Calculated properties

Cs2Ti(IO3)6 [R-3] by r²SCAN → modulus of the titanium nuclear quadrupole coupling e²Qq/h 0.047 MHz, maximum titanium nuclear quadrupole resonance (NQR) frequency 0.010 MHz, I-site V_zz -56.0 ×10²¹ V/m², η_Q(I) 0.38, modulus of the iodine nuclear quadrupole coupling e²Qq/h 931 MHz, maximum iodine nuclear quadrupole resonance (NQR) frequency 272 MHz
YCuAl₄Ge₂ [R3̄m] by r²SCAN → nearest-neighbour Cu–Al distance 2.43 angstrom, nearest-neighbour Al–Ge distance 2.55 angstrom, nearest-neighbour Y–Ge distance 2.95 angstrom
Ba₈Pd₃Ag [R3̄m] by r²SCAN+rVV10 → stiffness matrix element C11 26.9 GPa, stiffness matrix element C12 11.1 GPa, stiffness matrix element C13 9.1 GPa, stiffness matrix element C33 14.5 GPa, stiffness matrix element C44 5.6 GPa, stiffness matrix element C14 1.4 GPa
BaPd2Ga [P63/mmc] by r²SCAN → ρλ along the worst axis 74.0 ×10⁻¹⁶ Ω m²
Sc12Mn5C15 [P-62m] by r²SCAN → mean atoms-in-molecules (AIM) charge on Sc 1.71 e, mean atoms-in-molecules (AIM) charge on Mn 0.41 e, mean atoms-in-molecules (AIM) charge on C -1.50 e
HfRh4Zn2In [P4/mmm] by r²SCAN → mean atoms-in-molecules (AIM) charge on Hf 1.75 e, mean atoms-in-molecules (AIM) charge on Rh -0.79 e, mean atoms-in-molecules (AIM) charge on Zn 0.37 e, mean atoms-in-molecules (AIM) charge on In 0.68 e
TaV₂Mo [P4/mmm] by r²SCAN → average interband contribution to Im(ε) in the 800–2500 nm range 35
Nb₂V₄C₃S₃ [C2/c] by r²SCAN → density of states at the Fermi energy 0.46 per eV per atom
ScNb₅ [Cmmm] by r²SCAN → Re(ε) at 633 nm -7.7, imaginary part of the dielectric function at 633 nm 16
C₁₃H₁₆O₃Si [Cc] by r²SCAN → r2SCAN band gap without spin-orbit coupling 3.14 eV
RbSb [P2₁/c] by r²SCAN+rVV10 → stiffness matrix element C44 7.4 GPa, stiffness matrix element C55 7.5 GPa, stiffness matrix element C66 3.7 GPa, stiffness matrix element C15 4.5 GPa, stiffness matrix element C25 -2.3 GPa, stiffness matrix element C35 -4.2 GPa
C18H34MgN4O14 [P-1] by r²SCAN+rVV10 → mean atoms-in-molecules (AIM) charge on N -1.37 e, mean atoms-in-molecules (AIM) charge on H 0.35 e, mean atoms-in-molecules (AIM) charge on Mg 1.78 e, mean atoms-in-molecules (AIM) charge on C 0.55 e, mean atoms-in-molecules (AIM) charge on O -1.30 e
Rh₅IrPt₆ [Immm] by r²SCAN → nearest-neighbour Ir–Pt distance 2.73 angstrom, nearest-neighbour Rh–Pt distance 2.73 angstrom, NN Rh–Rh separation 2.74 angstrom
Ca₂PtH₄ [Pmmn] by r²SCAN → bulk/shear modulus ratio 1.49, longitudinal elastic wave velocity (v_l) 4.37 km/s, speed of sound (transverse waves) 2.60 km/s, average acoustic velocity 2.88 km/s, Debye temp. 360 K, minimum phonon thermal conductivity 0.94 W/m·K
Sm(NO₃)₃·6H₂O [P1̄] by r²SCAN+rVV10 → V/N 9.4 Å³ per atom
ZrTiRu [Imma] by r²SCAN → formation energy per atom -0.49 eV per atom